Simulation summary

EuAgSeF (space group P4/nmm, #129), +3% uniaxial strain parallel to [110] by HSE06 (remark: without LO-TO splitting) => highest zone-center phonon 273 cm-1
half-Heusler HfIrSb (space group F-43m) by r2SCAN => formation energy -1.07 eV/atom
PdTeO$_3$ (space group P2$_1$/m, #11), (001)-plane biaxial strain: -0.5% by GW (G₀W₀@r2SCAN) => computed smallest direct gap 2.056 eV
In$_2$GeF$_4$ (space group I4/mmm, #139) by rVV10 => hole mass (harmonic mean over directions) 2.099 m_e, shear modulus (Hill average) 15.90 GPa, Young's modulus (Hill average) 40.81 GPa, elastic constant C11 60.31 GPa, elastic constant C12 41.40 GPa
Sc$_4$As$_3$S (space group Cmmm, #65), (001)-plane biaxial strain: -2% by HISS => density of states within about 0.2 eV of the Fermi level 0.191 states/eV per atom, energy relative to the unstrained cell 10.87 meV/atom, mean in-plane stress, positive in tension -4.576 GPa
ScKTe2 (space group P-3m1) by PBEsol => elastic constant C13 18.59 GPa, elastic constant C33 62.87 GPa, elastic constant C44 19.61 GPa, Poisson's ratio (Hill average) 0.254, longitudinal speed of sound in a polycrystal 3.634 km/s, transverse speed of sound in a polycrystal 2.086 km/s
barium magnesium oxide (BaMgO$_2$) (space group P4/nmm, #129) by PBEsol (remark: without LO-TO splitting) => highest zone-center phonon 546 cm-1
scandium vanadium fluoride (ScVF$_6$) (space group Fm$\bar{3}$m, #225) by OFR2 => density of states within about 0.4 eV of the Fermi level 0.493 states/eV per atom, spin polarisation near the Fermi level 100 %, largest spin moment on one atom 1.837 μB
ruthenium zinc germanide (Ru$_3$Zn$_2$Ge) (space group P2/m, #10) by LDA (VWN) => density of states within about 0.4 eV of the Fermi level 1.020 states/eV per atom
Nb$_3$Pt$_4$ intermetallic (space group I4/mmm, #139) by PBEsol => elastic constant C33 410.3 GPa, elastic constant C44 110.2 GPa, Poisson's ratio (Hill average) 0.372
ZrAl$_7$ intermetallic (space group Fm$\bar{3}$m, #225) by PBEsol => volume 16.9 Å³/atom
sodium strontium phosphide (NaSrP) (space group F$\bar{4}$3m, #216) by PBEsol => computed smallest direct gap 1.804 eV
hafnium zinc germanide (HfZn$_2$Ge) (space group P4/mmm, #123) by HSE06 => formation energy -0.31 eV/atom
Ba2Ir2Zn (space group R-3m) by PBEsol => density of states within about 0.2 eV of the Fermi level 0.713 states/eV per atom, elastic constant C11 132.0 GPa, elastic constant C12 50.40 GPa, elastic constant C13 3.12 GPa, elastic constant C33 29.99 GPa, elastic constant C44 -2.05 GPa
calcium zirconium lead oxide (CaZrPbO$_5$) (space group P$\bar{1}$, #2), +1.2% uniaxial strain parallel to [100] by PBEsol => static dielectric constant 37.5
cesium lithium manganese telluride (CsLiMnTe$_2$) (space group I$\bar{4}$m2, #119) by MS-B86bl (remark: not the ground state) => largest spin moment on one atom 4.404 μB